First-principles data

| formula | symmetry | method | result |
|---|---|---|---|
| BaHfV$_{2}$O$_{8}$ | No. 164 | r2SCAN | nearest neighbours (V–O) 1.64 Å; nearest neighbours (Hf–O) 2.06 Å; nearest neighbours (Ba–O) 2.84 Å |
| C4H4Li2O6 | Cc | r²SCAN+rVV10 | nearest neighbours (H–O) 1.00 Å; nearest neighbours (H–C) 1.10 Å; nearest neighbours (C–O) 1.26 Å; nearest neighbours (Li–O) 1.90 Å |
| Cr3S4-type FeTi$_{2}$S$_{4}$ | No. 12 | r2SCAN | nearest neighbours (Fe–S) 2.41 Å; nearest neighbours (Ti–S) 2.42 Å |
| SnNb$_{3}$S$_{6}$ | No. 182 | r2SCAN | nearest neighbours (Nb–S) 2.48 Å; nearest neighbours (Sn–S) 2.84 Å |
| SrO$_{2}$ | No. 136 | r2SCAN | nearest neighbours (O–O) 1.46 Å; nearest neighbours (Sr–O) 2.34 Å |
| CuSeO$_{3}$ | No. 14 | r²SCAN+rVV10 | nearest neighbours (Se–O) 1.69 Å; nearest neighbours (Cu–O) 1.90 Å |
| Ba$_{3}$CaSn$_{2}$O$_{6}$ | No. 164 | r2SCAN | nearest neighbours (Sn–O) 2.03 Å; nearest neighbours (Ca–O) 2.30 Å; nearest neighbours (Ba–O) 2.82 Å |
| Na$_{6}$MnCl$_{8}$ | No. 225 | r²SCAN+U | nearest neighbours (Mn–Cl) 2.57 Å; nearest neighbours (Na–Cl) 2.79 Å |
| Sr$_{2}$LaSbO$_{6}$ | No. 14 | r2SCAN | nearest neighbours (Sb–O) 2.00 Å; nearest neighbours (La–O) 2.37 Å; nearest neighbours (Sr–O) 2.52 Å |
| Li$_{4}$RhH$_{4}$ | No. 87 | r2SCAN | nearest neighbours (Rh–H) 1.70 Å; nearest neighbours (Li–H) 1.94 Å |
| BaCa$_{2}$Ti$_{2}$O$_{7}$ | No. 139 | r2SCAN | nearest neighbours (Ti–O) 1.89 Å; nearest neighbours (Ca–O) 2.24 Å; nearest neighbours (Ba–O) 2.77 Å |
| Cd$_{2}$OS | No. 36 | r2SCAN | nearest neighbours (Cd–O) 2.14 Å; nearest neighbours (Cd–S) 2.56 Å |
| Sr4Mn3O8Cl2 | I4/mmm | r²SCAN+U | nearest neighbours (Mn–O) 1.92 Å; nearest neighbours (Sr–O) 2.52 Å; nearest neighbours (Sr–Cl) 2.98 Å |
| MgFe$_{2}$O$_{4}$ | No. 63 | r²SCAN+U | nearest neighbours (Fe–O) 1.94 Å; nearest neighbours (Mg–O) 2.05 Å |
| KCu$_{3}$S$_{2}$ | No. 12 | r2SCAN | nearest neighbours (Cu–S) 2.22 Å; nearest neighbours (K–S) 3.20 Å |
| Sc$_{4}$SbS$_{2}$ | No. 63 | r2SCAN | nearest neighbours (Sc–S) 2.49 Å; nearest neighbours (Sc–Sb) 2.88 Å |
| CdS | No. 160 | r²SCAN+rVV10 | nearest neighbours (Cd–S) 2.53 Å |
| CdZn$_{3}$Se$_{4}$ | No. 38 | r²SCAN+rVV10 | nearest neighbours (Zn–Se) 2.43 Å; nearest neighbours (Cd–Se) 2.59 Å |
| Bi2OSe2 | P4/nmm | r²SCAN+rVV10 | nearest neighbours (Bi–O) 2.36 Å; nearest neighbours (Bi–Se) 2.64 Å |
| Aurivillius-phase Bi$_{2}$W$_{2}$O$_{9}$ | No. 60 | r2SCAN | nearest neighbours (W–O) 1.77 Å; nearest neighbours (Bi–O) 2.18 Å |
| SbAsTeSe$_{2}$ | No. 160 | r²SCAN+rVV10 | nearest neighbours (Sb–Se) 2.79 Å; nearest neighbours (As–Te) 2.80 Å; nearest neighbours (As–Se) 2.87 Å |
| CdZnTe$_{2}$ | No. 160 | r²SCAN+rVV10 | nearest neighbours (Zn–Te) 2.63 Å; nearest neighbours (Cd–Te) 2.78 Å |
| GeAs4Se8 | F-43m | r²SCAN+rVV10 | nearest neighbours (Ge–Se) 2.36 Å; nearest neighbours (As–Se) 2.56 Å |
| Ti3NbO8 | C2/m | r²SCAN+U | nearest neighbours (Ti–O) 1.93 Å; nearest neighbours (Nb–O) 1.98 Å |
| LiAsF6·3H2O | P63mc | r²SCAN+rVV10 | nearest neighbours (H–O) 0.97 Å; nearest neighbours (As–F) 1.74 Å; nearest neighbours (Li–O) 2.07 Å |
| Sr$_{2}$Al$_{2}$GeO$_{7}$ | No. 4 | r2SCAN | nearest neighbours (Al–O) 1.72 Å; nearest neighbours (Ge–O) 1.72 Å; nearest neighbours (Sr–O) 2.48 Å |
| Dy2CdS4 | Fd-3m | r²SCAN+rVV10 | nearest neighbours (Cd–S) 2.55 Å; nearest neighbours (Dy–S) 2.72 Å |
| BSe | No. 166 | r²SCAN+rVV10 | nearest neighbours (B–B) 1.68 Å; nearest neighbours (B–Se) 2.09 Å |
| BiTaO$_{4}$ | No. 30 | r2SCAN | nearest neighbours (Ta–O) 1.90 Å; nearest neighbours (Bi–O) 2.23 Å |
| SrGaF$_{5}$ | No. 15 | r2SCAN | nearest neighbours (Ga–F) 1.83 Å; nearest neighbours (Sr–F) 2.38 Å |
| MgNi$_{2}$H$_{3}$ | No. 64 | r2SCAN | nearest neighbours (Ni–H) 1.64 Å; nearest neighbours (Mg–H) 2.23 Å |
| K$_{2}$LiVO$_{4}$ | No. 12 | r2SCAN | nearest neighbours (V–O) 1.71 Å; nearest neighbours (Li–O) 1.94 Å; nearest neighbours (K–O) 2.63 Å |